Computed values

[r2SCAN+rVV10] P-3m1 MgCl2(0001) on R-3m Ge4As2Te7(0001): work of separation per unit area = 0.183 J/m2, shortest interatomic distance across the interface = 3.76 Å, interfacial dipole = -0.0476 eV
[r2SCAN+rVV10] Fd-3m Ge(111) on R-3m GaGeTe(0001): work of separation per unit area = 0.683 J/m2, shortest interatomic distance across the interface = 3.45 Å, interfacial dipole = 0.342 eV
[r2SCAN+rVV10] R-3m Bi(0001) on F-43m ZnS(100) (remark: this method failed a lab check: work of separation): work of separation per unit area = 0.414 J/m2
[r2SCAN+rVV10] V(110)/Sn-terminated 211 MAX-structured Zr2SnC(0001) interface: interface separation energy = 3.53 J/m2, work of adhesion (lesser of the work of separation and twice the metal surface energy) = 3.53 J/m2, contact angle (CA) = 78.1 deg, film–substrate separation = 2.29 Å
[r2SCAN+rVV10] Fm-3m SrTe(100) on F-43m CdTe(100): work of separation per unit area = 0.607 J/m2, shortest interatomic distance across the interface = 3.19 Å, interfacial dipole = -1.17 eV
[r2SCAN+rVV10] P4/nmm BiOCl(001) on Fm-3m NaCl(100): work of separation per unit area = 0.395 J/m2, shortest interatomic distance across the interface = 2.75 Å, interfacial dipole = 0.541 eV
[r2SCAN+rVV10] Fm-3m CsF(100) on Fm-3m SrS(100): work of separation per unit area = 0.610 J/m2, shortest interatomic distance across the interface = 2.64 Å, interfacial dipole = -2.31 eV
[r2SCAN+rVV10] Fm-3m NaCl(100) on P-4m2 InGaP2(100) [zincblende (110)], fit 2: work of separation per unit area = 0.365 J/m2, shortest interatomic distance across the interface = 2.82 Å, interfacial dipole = -1.33 eV
[r2SCAN+rVV10] Cu3Au(111) on Ta2O5(111) (B-type pentoxide structure) (remark: this method failed a lab check: a work of adhesion's change between two substrates): interface separation energy = 0.830 J/m2, work of adhesion (lesser of the work of separation and twice the metal surface energy) = 0.832 J/m2, contact angle (CA) = 119 deg
[r2SCAN+rVV10] P63/mmc Mg(0001) on Fm-3m CoSi2(111): work of separation per unit area = 2.00 J/m2, shortest interatomic distance across the interface = 2.59 Å, ΔΦ (Mg relative to CoSi2) = -1.37 eV
[r2SCAN+rVV10] Fm-3m RbF(100) on F-43m ZnTe(100): work of separation per unit area = 0.402 J/m2, shortest interatomic distance across the interface = 2.00 Å, interfacial dipole = -3.02 eV
[r2SCAN+rVV10] Fm-3m NaCl(110) on P42/nmc Zn3P2(100), fit 3: work of separation per unit area = 0.715 J/m2, shortest interatomic distance across the interface = 2.44 Å, interfacial dipole = -1.62 eV